DFT results

Q: What does r2SCAN give for the rubidium potassium neptunium oxide Rb2KNpO4 [C2/m]?
A: The average electron effective mass is 12.00 m_e.

Task: estimate the r²SCAN+rVV10 result for C8H6CdClN3O3S [P21].
Answer: average electron effective mass 18.00 m_e

Task: estimate the r²SCAN+rVV10 result for Fr4O5At [I4].
Answer: average electron effective mass 6.40 m_e

Q: What does r2SCAN give for InThNS2 [P4/nmm]?
A: The average electron effective mass is 0.91 m_e.

Task: estimate the r²SCAN+rVV10 result for the cesium silver oxide CsAgO [I4/mmm].
Answer: average electron effective mass 0.42 m_e

Q: What does r²SCAN+rVV10 give for HgBr2·H2O [Cmc21]?
A: The average electron effective mass is 0.36 m_e.

Q: What does r²SCAN+U+rVV10 give for the cesium potassium manganese bromide CsKMnBr4 [P21/m]?
A: The average electron effective mass is 0.48 m_e.

Task: estimate the r²SCAN+rVV10 result for the cesium praseodymium mercury selenide CsPrHgSe3 [Cmcm].
Answer: average electron effective mass 0.29 m_e

Q: What does r²SCAN+rVV10 give for the sodium yttrium scandium telluride Na2YScTe4 [P2/m]?
A: The average electron effective mass is 0.65 m_e.

Q: What does r²SCAN+rVV10 give for plumboselite (Pb3O2(SeO3))?
A: The average electron effective mass is 1.00 m_e.

Task: estimate the r²SCAN+rVV10 result for Rb3H2I [P-3m1].
Answer: average electron effective mass 0.53 m_e

Task: estimate the r2SCAN result for MgCd2F6 [P42/mnm].
Answer: average electron effective mass 0.51 m_e

Task: estimate the r²SCAN+rVV10 result for the francium copper thorium sulfide FrCuThS3 [Cmcm].
Answer: average electron effective mass 1.00 m_e

Task: estimate the r²SCAN+rVV10 result for C7H5I2O2Re [C2/m].
Answer: average electron effective mass 3.30 m_e

Task: estimate the r2SCAN result for Sr2CeThN4 [P2/m].
Answer: average electron effective mass 6.00 m_e

Task: estimate the r²SCAN+rVV10 result for intermetallic Rb2AgBi [Cmcm].
Answer: average electron effective mass 0.21 m_e